Computed values

Calculations on Y2ScAu (Imm2) with r2SCAN yield a unscreened plasma energy of free electrons of 3.25 eV, a least unscreened plasma energy over polarisations of 2.84 eV, a lowest plasmon of 12.36 eV, a plasmonic quality −ε1/ε2 at 633 nm of 0.15, a sunlight absorbed by an opaque piece of 43 % and a daylight through a 10 nm film of 32 %.
Calculations on Ca4RhCuZn2 (P-6m2) with r2SCAN+rVV10 yield a calculated band gap of 0.00 eV.
With r2SCAN, we obtain for platinum (Pt) (I4/mmm) a nearest neighbours (Pt–Pt) of 2.62 Å.
With r2SCAN+rVV10, we obtain for CsKLiBi (R3m) a hole mass (in the ab plane) of 0.93 m_e and a hole mass (along c) of 31 m_e.